Computed values

aqueous-phase, H$_{2}$PO$_{4}$⁻-mediated Si–N hydrolysis of the SiN_x cluster model Si(OH)$_{3}$-NHSiH$_{3}$, 1 M etchant, 3 more waters treated explicitly, associative channel
functional: r2SCAN-D4/SMD//B3LYP-D4
remark: this method missed its lab check
relative Gibbs energy of the pre-reactive complex (25 °C, separated reactants as zero): 0.1 kJ/mol
Gibbs free energy change at 25 °C from the separated reactants to transition state 1 (Si-O bond-forming step): 47.5 kJ/mol
ΔG of the first intermediate (adduct) vs. separated reactants at 25 °C: 30.0 kJ/mol
Gibbs energy ΔG of the 2nd intermediate (addition complex) relative to the infinitely separated reactants at 25 °C: 14.7 kJ/mol
ΔG‡ for Si-N bond cleavage via TS3 measured from the separated reactants at 25 °C: 27.7 kJ/mol
ΔG(separated reactants → product complex) at 25 °C: -36.0 kJ/mol

aqueous oxidation of the Si-Si bond of Si(AsH2)(SiH3)(OH)-SiH3 (a cluster model of silicon with arsenic) by peracetic acid, 3 extra explicit H2O, [etchant] = 1 M, multistep oxidation pathway
functional: ωB97M-V/C-PCM//B3LYP-D4
remark: this method missed its lab check
relative Gibbs energy of the pre-reactive complex (25 °C, separated reactants as zero): 25.2 kJ/mol
ΔG‡(TS1) vs. separated reactants (Si–O formation + H transfer, 25 °C): 79.6 kJ/mol
ΔG$_{IM}$ relative to the sum of the isolated reactants (adduct intermediate, T = 25 °C): 72.9 kJ/mol
ΔG‡ of TS2 measured from the separated reactants at 25 °C (Si–O formation with Si–Si and O–O scission): 92.5 kJ/mol
ΔG(separated reactants → product complex) at 25 °C: -507.8 kJ/mol

rupture of the Si–N linkage upon NH$_{2}$O⁻ attack on Si(OH)$_{3}$–NH$_{2}$ (a molecular model of silicon nitride) in aqueous media, 1 M etchant, 3 more waters treated explicitly, associative channel
functional: PBE0-D3(BJ)/SMD//B3LYP-D4
remark: this method missed its lab check
relative Gibbs energy of the pre-reactive complex (25 °C, separated reactants as zero): -23.0 kJ/mol
Gibbs free energy change at 25 °C from the separated reactants to transition state 1 (Si-O bond-forming step): 18.9 kJ/mol
ΔG of the first intermediate (adduct) vs. separated reactants at 25 °C: 11.6 kJ/mol
G$_{rel}$ of the 2nd TS (H transfer, 25 °C, reference: reactants at infinite separation): 20.4 kJ/mol
Gibbs energy ΔG of the 2nd intermediate (addition complex) relative to the infinitely separated reactants at 25 °C: 4.3 kJ/mol
Gibbs energy ΔG of transition state 3 (hydrogen transfer step) with respect to infinitely separated reactants at 25 °C: 4.8 kJ/mol

the aqueous cleavage of the Si-Ge bond of SiH2F-GeH3 (a cluster model of SiGe) by HF, 3 further explicit waters, etchant at 1 mol/L, associative path
functional: ωB97M-V/C-PCM//B3LYP-D4
remark: this method missed its lab check
relative Gibbs energy of the pre-reactive complex (25 °C, separated reactants as zero): 32.2 kJ/mol
ΔG‡(TS1) vs. separated reactants (Si–F formation + H transfer, 25 °C): 41.7 kJ/mol
ΔG of the first intermediate (adduct) vs. separated reactants at 25 °C: 41.7 kJ/mol
Gibbs free energy change ΔG on going from the separated reactants to the second TS (Si–Ge scission) at 25 °C: 83.1 kJ/mol
ΔG(separated reactants → Int2) at 25 °C, with the bond cleaved and a new substituent on the central atom: 58.4 kJ/mol
G(TS3, 2 H transfers) − ΣG(isolated reactants) at 25 °C: 66.3 kJ/mol

aqueous Si-Si bond oxidation with H$_{2}$O$_{2}$ as the oxidant in the SiH$_{2}$(OH)-Si(SiH$_{3}$)(GeH$_{3}$)$_{2}$ cluster used to model SiGe, 3 extra explicit H2O, [etchant] = 1 M, multistep oxidation pathway
functional: PBE0-D3(BJ)/SMD//B3LYP-D4
remark: this method missed its lab check
relative Gibbs energy of the pre-reactive complex (25 °C, separated reactants as zero): 20.9 kJ/mol
ΔG of the first intermediate (adduct) vs. separated reactants at 25 °C: 72.9 kJ/mol
Gibbs energy ΔG of the 2nd intermediate (addition complex) relative to the infinitely separated reactants at 25 °C: 43.5 kJ/mol
Gibbs energy of the third transition state relative to the separated reactants (Si-O forms, Si-Si breaks, O-O breaks and H transfer, 25 °C): 75.9 kJ/mol
ΔG(separated reactants → product complex) at 25 °C: -459.1 kJ/mol

aqueous cleavage of the Si-O bond of Si(OH)3-OSO2OH (a cluster model of SiO2 in sulfuric acid) by acid hydrolysis with H3O⁺, 1 M etchant, 3 more waters treated explicitly, associative channel
functional: PBE0-D3(BJ)/SMD//B3LYP-D4
remark: this method missed its lab check; probably too high, as the hydronium must stay beside the bond
relative Gibbs energy of the pre-reactive complex (25 °C, separated reactants as zero): -4.3 kJ/mol
Gibbs free energy change at 25 °C from the separated reactants to transition state 1 (Si-O bond-forming step): 28.5 kJ/mol
ΔG$_{IM}$ relative to the sum of the isolated reactants (adduct intermediate, T = 25 °C): 26.9 kJ/mol
G(TS2) − G(separated reactants) for Si–O bond breaking with H transfer at 25 °C: 26.6 kJ/mol
ΔG(separated reactants → product complex) at 25 °C: -11.0 kJ/mol

Si-Si scission by HF(aq) (Si model cluster: Si(SiH$_{3}$)F$_{2}$-SiH$_{3}$), 1 M etchant, 3 more waters treated explicitly, associative channel
functional: DLPNO-CCSD(T)/CBS//B3LYP-D4 plus ωB97M-V/SMD solvation
remark: this method missed its lab check
relative Gibbs energy of the pre-reactive complex (25 °C, separated reactants as zero): 28.0 kJ/mol
ΔG‡(TS1) vs. separated reactants (Si–F formation + H transfer, 25 °C): 31.5 kJ/mol
ΔG$_{IM}$ relative to the sum of the isolated reactants (adduct intermediate, T = 25 °C): 27.9 kJ/mol
free energy of the second transition state (Si–Si bond breaking, 2 hydrogen transfers) with respect to the isolated reactants at 25 °C: 84.6 kJ/mol
ΔG(separated reactants → product complex) at 25 °C: -84.2 kJ/mol

breaking of the Si-N bond in a cluster model of SiCN, Si(OH)$_{3}$-NHCH$_{3}$, on reaction with HF in the aqueous phase, 1 M etchant, 3 more waters treated explicitly, associative channel
functional: DLPNO-CCSD(T)/CBS//B3LYP-D4 plus ωB97M-V/SMD solvation
remark: this method missed its lab check
relative Gibbs energy of the pre-reactive complex (25 °C, separated reactants as zero): -3.2 kJ/mol
Gibbs free energy change at 25 °C from the separated reactants to transition state 1 (Si-F bond-forming step): 4.9 kJ/mol
ΔG$_{IM}$ relative to the sum of the isolated reactants (adduct intermediate, T = 25 °C): -56.9 kJ/mol
Gibbs free energy change ΔG on going from the separated reactants to the second TS (Si–N scission) at 25 °C: -35.9 kJ/mol
ΔG(separated reactants → product complex) at 25 °C: -65.4 kJ/mol

aqueous cleavage of the Si-O bond of SiF2-O in the ring SiF2O(SiH2O)3 (a cluster model of SiO2) by water, +3 explicit H2O, pure H2O, associative
functional: ωB97M-V/C-PCM//B3LYP-D4
remark: this method missed its lab check
relative Gibbs energy of the pre-reactive complex (25 °C, separated reactants as zero): 21.8 kJ/mol
Gibbs free energy change at 25 °C from the separated reactants to transition state 1 (Si-O bond-forming step): 32.8 kJ/mol
ΔG of the first intermediate (adduct) vs. separated reactants at 25 °C: 22.4 kJ/mol
G$_{rel}$ of the 2nd TS (H transfer, 25 °C, reference: reactants at infinite separation): 31.8 kJ/mol
Gibbs energy ΔG of the 2nd intermediate (addition complex) relative to the infinitely separated reactants at 25 °C: 32.1 kJ/mol
Gibbs energy of the third activated complex (breaking of the Si-O bond and transfer of H) minus that of the separated reactants at 25 °C: 55.7 kJ/mol

breaking of the Si-N bond in a cluster model of SiCN, Si(CH$_{3}$)(OH)$_{2}$-NHSiH$_{3}$, on reaction with HF in the aqueous phase, 1 M etchant, 3 more waters treated explicitly, associative channel
functional: DLPNO-CCSD(T)/CBS//B3LYP-D4 plus ωB97M-V/SMD solvation
remark: this method missed its lab check
relative Gibbs energy of the pre-reactive complex (25 °C, separated reactants as zero): 37.5 kJ/mol
Gibbs free energy change at 25 °C from the separated reactants to transition state 1 (Si-F bond-forming step): 55.4 kJ/mol
ΔG$_{IM}$ relative to the sum of the isolated reactants (adduct intermediate, T = 25 °C): -1.8 kJ/mol
Gibbs free energy change ΔG on going from the separated reactants to the second TS (Si–N scission) at 25 °C: 6.6 kJ/mol
ΔG(separated reactants → product complex) at 25 °C: -33.2 kJ/mol

aqueous cleavage of the Si-N bond of Si(OSi(OH)3)(OH)2-NHSiH3 (a cluster model of nitride with silica on it) by OH⁻, 1 M etchant, 3 more waters treated explicitly, associative channel
functional: r2SCAN-D4/SMD//B3LYP-D4
remark: this method missed its lab check
relative Gibbs energy of the pre-reactive complex (25 °C, separated reactants as zero): -35.6 kJ/mol
ΔG‡(TS1) vs. separated reactants (Si–O formation + H transfer, 25 °C): 12.3 kJ/mol
ΔG of the first intermediate (adduct) vs. separated reactants at 25 °C: -1.3 kJ/mol
G$_{rel}$ of the 2nd TS (H transfer, 25 °C, reference: reactants at infinite separation): 16.2 kJ/mol
Gibbs energy ΔG of the 2nd intermediate (addition complex) relative to the infinitely separated reactants at 25 °C: -5.5 kJ/mol
ΔG(separated reactants → product complex) at 25 °C: -62.2 kJ/mol

rupture of the silicon–oxygen bond of the low-k organosilicate model compound Si(CH$_{3}$)(OH)$_{2}$-OSiH$_{3}$ by the H$_{2}$PO$_{4}$⁻ anion in an aqueous medium, 1 M etchant, 3 more waters treated explicitly, associative channel
functional: r2SCAN-D4/SMD//B3LYP-D4
remark: this method missed its lab check
relative Gibbs energy of the pre-reactive complex (25 °C, separated reactants as zero): -3.1 kJ/mol
Gibbs free energy change at 25 °C from the separated reactants to transition state 1 (Si-O bond-forming step): 55.7 kJ/mol
ΔG$_{IM}$ relative to the sum of the isolated reactants (adduct intermediate, T = 25 °C): 48.7 kJ/mol
G(TS2) − G(separated reactants) for Si–O bond breaking with H transfer at 25 °C: 65.8 kJ/mol
ΔG(separated reactants → product complex) at 25 °C: 3.0 kJ/mol